Computed values

According to one-shot HSE06 on r2SCAN+rVV10 orbitals and geometries, a substrate-free HfO₂ film 6 cation layers thick, cut parallel to the (001) plane of the monoclinic P21/c crystal (unterminated 2×1 slab cell, 53 Å², 1 Ce replacing Hf, dopants in the middle of the slab) (remark: not checked against measurements) has a solution energy (taking up fluorite CeO2 and giving off monoclinic HfO2) of 0.733 eV per Ce.